Calculated properties

(NO2)SbF6 [Cmmm]; r2SCAN+rVV10; density-of-states mass of conduction electrons 12 m₀; effective DOS N_c (T = 300 K) 1.1e+21 cm⁻³; splitting between the lowest and second-lowest conduction bands 0.03 eV; m_h 8.6 m₀; m_h* (DOS) 15 m₀; N_v at 300 K 1.4e+21 cm⁻³
Mo3Nb2W2 [No. 12]; r²SCAN; average Nb Bader charge 0.58 e; average W Bader charge -0.33 e; average Mo Bader charge -0.16 e
BrCl4NaU [No. 12]; r2SCAN+U; 6d-projected electron count per U site in the occupied bands 2.1; 5f-projected electron count per U site in the occupied bands 2.7; occupied U 5f band center relative to the valence band maximum -0.78 eV; 4p-projected electron count per Br site in the occupied bands 5.2; occupied Br 4p band center relative to the valence band maximum -2.05 eV; 3p-projected electron count per Cl site in the occupied bands 5.4
IrMgPdZn [No. 216]; r²SCAN; reflectance at 450 nm 58 %; reflectance at 550 nm 59 %; reflectance at 633 nm 60 %; reflectance at 650 nm 60 %
CsK2InO3 [C2/m]; r²SCAN; mean atomic volume 22 Å³ per atom
Cs2TlFeO4 [I-4]; r2SCAN+U; minimum iron–oxygen bond distance d_min 1.88 Å; minimum thallium–oxygen bond distance d_min 2.16 Å; minimum cesium–oxygen bond distance d_min 3.00 Å
F4PdTl2 [No. 139]; r2SCAN shifted to the HSE06 gap; refractive index perpendicular to the c axis at 589 nm 2.14; RI at 589 nm (along c) 1.97
Pt9Sc2Zn [No. 123]; r²SCAN; mean atomic volume 15 Å³ per atom
Gd2Pd3PtSn2 [No. 156]; r²SCAN; magnetization 1.03 T; spin polarization P at the Fermi energy -5 %
K2MoO2S2 [No. 15]; r2SCAN+rVV10; average K Bader charge 0.86 e; average Mo Bader charge 2.19 e; average O Bader charge -1.03 e; average S Bader charge -0.92 e
AsBi2Se [No. 13]; r2SCAN+rVV10; g(E_F) 0.43 per eV per atom
Al4CoNiY2 [No. 38]; r²SCAN; g(E_F) 0.61 per eV per atom
CaNi2Cu [R-3m]; r²SCAN; real part of the relative permittivity at 633 nm -6.7; imaginary permittivity ε″ at 633 nm 18
Ta11W [No. 65]; r²SCAN; calculated band gap with SOC 0.00 eV
CuMn2O6 [P-31m]; r2SCAN+U+rVV10; density-of-states mass of conduction electrons 4.5 m₀; effective DOS N_c (T = 300 K) 2.4e+20 cm⁻³; energy difference from the first conduction band to the next with the same spin 0.22 eV; m_h 3.2 m₀; m_h* (DOS) 3.2 m₀; N_v at 300 K 1.5e+20 cm⁻³
CCoY2Zn [No. 123]; r²SCAN; average Y Bader charge 1.65 e; average Co Bader charge -0.29 e; average Zn Bader charge -1.31 e; average C Bader charge -1.69 e
BeCeRbSe3 [No. 11]; r2SCAN+rVV10; mean atomic volume 30 Å³ per atom
CrN4NaPu2 [No. 63]; r²SCAN; g(E_F) 0.39 per eV per atom
BMg8Pt4 [No. 227]; r²SCAN; g(E_F) 0.20 per eV per atom
B2K3O6Sr [No. 164]; r²SCAN; Im ε_inter at ħω = 3 eV 0.00; Im ε_inter at ħω = 5 eV 0.07
Br2CaH2O2Sn [No. 156]; r²SCAN; ΔE(VB1–VB2) 1.80 eV
La2Au4InGa3 [P-4m2]; r²SCAN; K_0 97 GPa
LaIr [P63/mmc]; r²SCAN; La 5d projected DOS at the Fermi level (states/eV per La atom) 0.40; La 4f projected DOS at the Fermi level (states/eV per La atom) 0.030; Ir 5d projected DOS at the Fermi level (states/eV per Ir atom) 0.078
ordered AuIn0.5Ga0.5O3 [No. 15]; r²SCAN; mean Bader basin volume V_Bader of Au 16.0 Å^3; mean Bader basin volume V_Bader of In 12.1 Å^3; mean Bader basin volume V_Bader of Ga 7.5 Å^3; mean Bader basin volume V_Bader of O 11.3 Å^3